First-principles data

- Nb₂Li₆PO₆ (P1, triclinic), pair in the close arrangement: r2SCAN+rVV10 (remark: doubtful: the reference from which the result counts may be unsound) interaction energy of the pair (negative for attraction) -0.238 eV